Simulation summary

hydroxylated (-111) face of monoclinic-phase HfO2 bearing 2.3 terminal and 2.3 bridging OH groups per square nanometer, surface O atom (bonded to 3 Hf, and to Zr of the adsorbate; 1.4 Å below the adsorbate-free surface's top heavy atom) beside the adsorbed product of the step O-H* + O-Zr(NMe2)3* → (O)2Zr(NMe2)2* + HNMe2 (earlier: Zr(NMe2)4 binds at O-H and loses NMe2 as HNMe2), adsorbate coverage of 0.76 per nm² / PBEsol ΔSCF on r2SCAN+rVV10 geometries (remark: its lab check passed, but had no case like this; the product may have lower forms) / core-level O 1s binding energy (from the vacuum level of the adsorbate-free surface, calibrated to one measured line): 534.95 eV / core-level O 1s binding-energy shift (relative to the substrate's own line): -0.40 eV